vdW-DF2 gives Li$_5$K$_3$S$_4$ [P$\bar{4}$3m, no. 215] an energy of formation of -1.39 eV per atom.
AM05 predicts that MoVTaC$_2$ [R3m, no. 160] has an energy of formation of -0.42 eV per atom.
DFT-PBEsol predicts that NbZrCN [I4$_1$md, no. 109] has an energy of formation of -1.20 eV per atom.
DFT-r2SCAN gives Li2F [P-3m1] an energy of formation of -1.99 eV per atom.
DFT-PBE predicts that IrLaSi$_3$ [I4mm, no. 107] has an energy of formation of -0.85 eV per atom.
DFT-r2SCAN gives ZrHfN$_2$ [P$\bar{6}$m2, no. 187] an energy of formation of -1.88 eV per atom.
DFT-PBEsol predicts that L11 PtCu [R-3m] has an energy of formation of -0.16 eV per atom.
PET-OMat-S (machine-learned potential) gives TaWCo6 [P-6m2] an energy of formation of -0.18 eV per atom.
DFT-PBEsol gives GaAu$_2$Hf [Fm$\bar{3}$m, no. 225] an energy of formation of -0.44 eV per atom.
LAK gives Au$_3$AgMg$_4$Sb$_4$ [P$\bar{4}$3m, no. 215] (remark: doubtful: it includes the strain energy of another functional's geometry) an energy of formation of -0.31 eV per atom.
DFT-PBE predicts that Bi$_2$Tl$_2$Te$_3$Se [Cm, no. 8] has an energy of formation of -0.34 eV per atom.
PET-OMAD-S (machine-learned potential) predicts that Ga3N2P [P3m1] has an energy of formation of -0.32 eV per atom.